Simulation summary

Crystal  Symmetry  Case  Method  Remark  low-frequency dielectric constant  expt.
ScCu2GaO4  P-3m1  -  PBE  -  12.3  -
MgSb2O6 (magnesium antimonate)  #136  +1.5% biaxial strain in the (001) plane  PBE  doubtful  11.5  -
zinc-blende GaN  F-43m  -  PBEsol  -  10.5  static permittivity = 9.3 (zincblende)
rock-salt strontium oxide  #225  +1% uniaxial strain along [001]  PBEsol  -  19.9  unstrained SrO (cubic, Fm-3m): static permittivity = 13.3
KSrCO3F  #187  +3% uniaxial strain along [0001]  PBEsol  -  11.9  -
YGa4AlN6  Cm  -  r2SCAN  -  10.9  -
MgZnO2  #156  -  PBEsol  -  7.6  -
CsAs4F13  #82  -  PBEsol  -  10.9  -
KAsF6 (potassium hexafluoroarsenate)  #148  -  PBE  -  3.9  -
NaCl (sodium chloride)  #194  started as wurtzite  PBE+D2  -  3.8  NaCl (phase not stated): static permittivity = 5.9 (298 K, dc)
ScAlGa2N4  #6  -  PBE  -  11.3  -
KI  Pm-3m  -  PBEsol  -  9.3  KI (Fm-3m): static permittivity = 5.1 (table mostly at 300 K)
GeSiO4  #113  +1.5% uniaxial strain along [001], other dimensions held  PBEsol  -  12.8  -
WZ aluminum arsenide  -  -  PBE  -  11.5  AlAs (zincblende, F-43m): static permittivity = 10.1 (298 K)
Janus SnSSe  P3m1  +1.2% uniaxial strain along [11-20]  PBE+D3(BJ)  doubtful  18.7  -
cubic potassium hexafluorosilicate  -  -  PBEsol  -  6.1  -
zinc-blende beryllium selenide  -  +1.5% shear strain between [110] and [001]  PBEsol  -  7.7  -
tetragonal lead titanate  #99  +1% biaxial strain in the (001) plane, other dimensions held  PBE  -  33.5  unstrained PbTiO3 (perovskite, P4mm): static permittivity = 190 (practical ceramic, possibly modified)
Sr2TiSnO6  #87  -  PBE  -  35.4  -
rutile MgF2  P42/mnm  -  PBE  -  5.4  static permittivity = 5 (bulk value)
Mg4S2SeTe  #156  -  PBE  -  7.5  -
ZnCl2 (zinc chloride)  #166  -  PBE+D3(BJ)  -  9.3  -
wurtzite indium phosphide  #186  +2% uniaxial strain along [0001], other dimensions held  r²SCAN+D4  doubtful  12.4  unstrained InP (zincblende, F-43m): static permittivity = 12.6 (298 K)
Li2ZrN2 (lithium zirconium nitride)  #164  -1.5% uniaxial strain along [11-20]  PBEsol  -  32.9  -